Calculated properties

Within mBJ+SOC, InAl2P3 [P3m1] (at 3 GPa) is found to have a calculated electronic band gap of 1.86 eV.

Experimentally, Sc2O2S (hexagonal, P63/mmc) has a formation enthalpy of -1828 kJ/mol (298 K). Within DFT-HSE06, scandium oxysulphide [No. 164] (remark: doubtful: it includes the strain energy of another functional's geometry) is found to have a formation energy per atom of -3.25 eV per atom.

Al2Ga2SSe2Te3 [No. 1] was studied in DFT (LDA) (remark: doubtful: it includes the strain energy of another functional's geometry), where its energy of mixing ΔE_mix (reference states: GaAlS2Se and GaAlTe2Se, both in space group Cm) equals 14.00 meV per atom.

Cr5Pt [No. 65] was studied in DFT-r2SCAN (remark: doubtful), where its formation energy per atom equals -0.08 eV per atom.

InAlSe2 [Pnma] was studied in HSE12, where its calculated minimum direct band gap equals 1.786 eV.

Ag2GaInSe3Te [No. 1] was studied in MACE-MPA-0 (machine-learned potential), where its bulk modulus B0 equals 41 GPa.

Within DFT-HSE06, C2TaTiV [No. 5] is found to have a D(E) averaged from about 0.4 eV below to about 0.4 eV above EF of 0.320 states/eV per atom and an energy of mixing ΔE_mix (reference states: TiTa2C2 and TiV2C2, both in space group Immm) of 47.93 meV per atom.

Hg6MgTe7 [No. 160] was studied in BEEF-vdW (remark: without LO-TO splitting), where its highest Γ-point phonon frequency equals 247 cm⁻¹.

Ir3Pt [No. 123] was studied in SevenNet-0 (machine-learned potential), where its formation energy per atom equals 0.04 eV per atom.

Within DFT (LDA), Ag3Ga [No. 221] (+1.6% equibiaxial strain in (111)) is found to have a calculated electronic band gap of 0.00 eV.

Within rev-vdW-DF2, CuHfSc4 [No. 123] (lattice parameters set to Sc4HfAg values) is found to have a D(E) averaged from about 0.2 eV below to about 0.2 eV above EF of 1.354 states/eV per atom.

Within DFT-HSE06, BGe2Mo6 [No. 162] is found to have a bulk modulus B0 of 161 GPa.